Simulation summary

Crystal	System	Functional	Remark	Lower limit of log10 of the uptake rate on Cu(111) over that on methylated SiO2 (150 °C)	Lower limit of log10 of the uptake rate on Cu(111) over that on methylated SiO2 (250 °C)	Lower limit of log10 of the uptake rate on Cu(111) over that on methylated SiO2 (350 °C)	Upper limit of log10 of the uptake rate on Cu(111) over that on methylated SiO2 (150 °C)	Upper limit of log10 of the uptake rate on Cu(111) over that on methylated SiO2 (250 °C)	Upper limit of log10 of the uptake rate on Cu(111) over that on methylated SiO2 (350 °C)
bare Cu(111) versus amorphous SiO2 with 4.1 Si-CH3 per nm²	initial uptake of (cyclopentadienyl)tris(dimethylamido)hafnium with no inhibitor, p_precursor = 10 Pa	transition-state theory on rev-vdW-DF2//r2SCAN+rVV10 (no better than guessing on published processes)	this method missed its lab check on sticking probabilities; first steps on ideal surfaces, not a film's selectivity; one patch of a glass that a learned potential made; the limits are for a further step that takes 1 s or no time; the slab may have a lower form; this approach missed its lab check on selectivity; uptake on Cu(111) may be too high	12.5	10.2	8.6	17.3	16.5	16.0